First-principles data

Calculations on a neutral vacant selenium site in Fr3TeSe (#174) (30-atom host supercell, chemical potentials taken from the elemental phases) with GGA-PBEsol yield a defect formation energy of 0.91 eV.
Calculations on PdGaCu2Zr8 (#89) with SevenNet-0 (machine-learned potential) yield a Hill shear modulus of 13.05 GPa, a VRH-averaged elastic modulus E of 37.84 GPa, a maximum zone-centre vibrational frequency of the computational cell of 244.4 1/cm, an excess enthalpy over a mechanical mixture of I422 Zr4CuGa and I422 Zr4CuPd of -13.66 meV/atom, a polycrystalline Poisson's ratio ν (Hill average) of 0.450 and a polycrystalline longitudinal sound velocity of 4.457 km s⁻¹.
With PET-OMat-S+D3(BJ) (machine-learned potential), we obtain for a neutral vacant gallium site in AlGaSeS (#164) (32-atom host supercell, chemical potentials taken from the elemental phases) a defect formation energy of 1.36 eV.
With r²SCAN, we obtain for a lithium substitutional on zinc in Zn2Pt3La2 (#11) (on 1 of 8 sublattice sites) an electronic density of states near the Fermi level (within about 0.4 eV) of 0.473 states/eV per atom.
Calculations on Cu5Pt7 (#99) with WC (remark: doubtful: it includes the strain energy of another functional's geometry) yield a formation energy of -0.09 eV per atom.
With LDA, we obtain for Al3InP3Sb (#160) an electron band mass of 0.33 m₀.
With GGA-PBEsol, we obtain for the (110) surface plane of AlGaGe (#216) (4.4 Å thick film) a surface energy σ of 0.80 J/m^2.
With OFR2, we obtain for Fe2RuCa3O9 (#164) an electronic density of states near the Fermi level (within about 0.4 eV) of 0.336 states/eV per atom, an electron spin polarization in an energy window around EF of 13.74 % and a largest single-site spin moment (m_max) of 2.960 μ_B.